Calculated properties

hexagonal GaN (No. 186), hexagonal wurtzite, shear plane (0001), shear direction [2-1-10], cell otherwise free to deform
functional: r2SCAN
energy increase ΔE relative to the unsheared crystal at 21% shear strain: 141.5 meV atom⁻¹
energy increase ΔE relative to the unsheared crystal at 24.5% shear strain: 187.4 meV atom⁻¹
energy increase ΔE relative to the unsheared crystal at 28% shear strain: 236.6 meV atom⁻¹
energy increase ΔE relative to the unsheared crystal at 31.5% shear strain: 287.6 meV atom⁻¹
energy increase ΔE relative to the unsheared crystal at 35% shear strain: 338.6 meV atom⁻¹

cubic W (No. 229), under equibiaxial tensile strain in the (111) plane, relaxed along the normal
functional: r2SCAN
remark: past the first instability in r2SCAN
strain energy at 24% biaxial strain: 1999.5 meV atom⁻¹

GaAs (No. 216), periodically ordered alloy containing 1 Si_As per 8 As lattice sites, electrically neutral F-43m cell of Ga8As7Si, tensile test along [111], fully relaxed apart from the imposed strain
functional: r2SCAN
elastic strain energy per atom under a tensile strain of 15%: 160.0 meV atom⁻¹
elastic strain energy per atom under a tensile strain of 16.6%: 189.1 meV atom⁻¹
elastic strain energy per atom under a tensile strain of 17.5%: 206.1 meV atom⁻¹
elastic strain energy per atom under a tensile strain of 18.8%: 228.9 meV atom⁻¹
elastic strain energy per atom under a tensile strain of 20%: 250.7 meV atom⁻¹

cubic CeO2 (No. 225), CaF2 prototype, tensile axis ∥ [110], all other σij = 0
functional: r2SCAN
remark: past the first instability in r2SCAN
elastic strain energy per atom under a tensile strain of 15%: 110.6 meV atom⁻¹
elastic strain energy per atom under a tensile strain of 17.5%: 142.3 meV atom⁻¹
elastic strain energy per atom under a tensile strain of 20%: 175.7 meV atom⁻¹
elastic strain energy per atom under a tensile strain of 22.5%: 210.4 meV atom⁻¹
elastic strain energy per atom under a tensile strain of 25%: 245.8 meV atom⁻¹
elastic strain energy per atom under a tensile strain of 27.5%: 281.6 meV atom⁻¹

hexagonal AlN (No. 186), WZ, uniaxial strain ⊥ (0001), laterally clamped
functional: r2SCAN
elastic strain energy per atom under a tensile strain of 1.2%: 1.8 meV atom⁻¹
elastic strain energy per atom under a tensile strain of 3%: 11.2 meV atom⁻¹
elastic strain energy per atom under a tensile strain of 6%: 44.1 meV atom⁻¹
elastic strain energy per atom under a tensile strain of 9%: 96.7 meV atom⁻¹
elastic strain energy per atom under a tensile strain of 12%: 165.0 meV atom⁻¹
elastic strain energy per atom under a tensile strain of 15%: 242.9 meV atom⁻¹

tetragonal WSi2 (No. 139), C11b crystal, stretched in the [101] direction, cell otherwise free to relax
functional: r2SCAN
remark: past the first instability in r2SCAN
elastic strain energy per atom under a tensile strain of 12.5%: 245.4 meV atom⁻¹
elastic strain energy per atom under a tensile strain of 15%: 323.5 meV atom⁻¹
elastic strain energy per atom under a tensile strain of 17.5%: 400.6 meV atom⁻¹

LiTaO3 (R3c), LiNbO3-type structure, in compression along [0001], other stresses relaxed
functional: r2SCAN
strain energy at 12% compressive strain: 118.0 meV atom⁻¹

cubic Si (No. 227), under uniaxial tension along [210], all other stress components relaxed
functional: r2SCAN
elastic strain energy per atom under a tensile strain of 1%: 1.0 meV atom⁻¹
elastic strain energy per atom under a tensile strain of 2.5%: 6.1 meV atom⁻¹
elastic strain energy per atom under a tensile strain of 5%: 23.9 meV atom⁻¹
elastic strain energy per atom under a tensile strain of 7.5%: 52.5 meV atom⁻¹
elastic strain energy per atom under a tensile strain of 10%: 90.7 meV atom⁻¹
elastic strain energy per atom under a tensile strain of 12.5%: 136.9 meV atom⁻¹

Ge (Fd-3m), in hydrostatic tension
functional: r2SCAN
energy change ΔE from the unstrained state at 0.8% average linear strain: 3.0 meV atom⁻¹
energy change ΔE from the unstrained state at 2% average linear strain: 17.2 meV atom⁻¹
energy change ΔE from the unstrained state at 4% average linear strain: 63.7 meV atom⁻¹
energy change ΔE from the unstrained state at 6% average linear strain: 132.9 meV atom⁻¹
energy change ΔE from the unstrained state at 8% average linear strain: 219.8 meV atom⁻¹
energy change ΔE from the unstrained state at 10% average linear strain: 320.2 meV atom⁻¹

cubic Ta (No. 229), under uniaxial strain perpendicular to (111), in-plane lattice parameters fixed
functional: r2SCAN
elastic strain energy per atom under a tensile strain of 18%: 370.2 meV atom⁻¹
elastic strain energy per atom under a tensile strain of 21%: 468.9 meV atom⁻¹
elastic strain energy per atom under a tensile strain of 24%: 574.3 meV atom⁻¹